Calculated properties

At the r2SCAN with HSE06 band edges level, an oxygen vacancy in Ca2LaNbO6 (#146) (9b site (0.07, 0.67, 0.28)) (remark: further charges may be stable) shows a FWHM at 300 K of the luminescence from hole capture by a centre of charge +1 of 0.66 eV.

According to PBE0, yttrium at the zirconium position adjacent to lanthanum at the zirconium position in zircon (ZrSiO4) (remark: a lower state of La_Zr–Y_Zr(+1) may be missing) has a binding energy of the complex (positive if bound) for La(Zr)[+] + Y(Zr)[0] ⇌ (La(Zr)-Y(Zr))[+] of 0.26 eV.